As measured, unstrained FePt3 (Cu3Au type, Pm-3m) has an ordered moment of 3.3 μB (for Fe, atomically ordered, neutron diffraction). At the r2SCAN level, L12 FePt3 [Pm-3m] (-0.8% biaxial strain in the (001) plane) (remark: not the ground state) shows a density of states within about 0.2 eV of the Fermi level of 0.715 states/eV per atom, a mean Fermi velocity of 4.301 10⁵ m/s, a spin polarisation near the Fermi level of -24.85 %, a largest spin moment on one atom of 3.567 μB, an energy relative to the unstrained cell of 1.513 meV/atom and a mean in-plane stress, positive in tension of -2.253 GPa.

According to LDA, AgBiOTe [P4/nmm] has a density of states within about 0.2 eV of the Fermi level of 0.067 states/eV per atom.

According to optB88-vdW, Mg<sub>2</sub>AuAg [P4/mmm] has a density of states within about 0.2 eV of the Fermi level of 0.276 states/eV per atom and a mean Fermi velocity of 12.24 10⁵ m/s.

According to revTPSS, Rh<sub>2</sub>CdZn<sub>3</sub> [Cmmm] has a density of states within about 0.2 eV of the Fermi level of 0.327 states/eV per atom.

At the r2SCAN level, CaLaNi<sub>2</sub>Si<sub>4</sub> [Amm2] (at 6 GPa) shows a density of states within about 0.2 eV of the Fermi level of 0.386 states/eV per atom.

At the LDA level, Sr2LaNi [P4mm] shows a density of states within about 0.2 eV of the Fermi level of 0.974 states/eV per atom and a mean Fermi velocity of 2.465 10⁵ m/s.

According to PBEsol+D3(BJ), InGa<sub>2</sub>AlN<sub>2</sub>As<sub>2</sub> [Pm] has a density of states within about 0.2 eV of the Fermi level of 0.150 states/eV per atom.

At the TASK level, CoPd<sub>3</sub>Ni<sub>4</sub> [P4/mmm] shows a density of states within about 0.2 eV of the Fermi level of 1.168 states/eV per atom, a spin polarisation near the Fermi level of -76.23 % and a largest spin moment on one atom of 2.061 μB.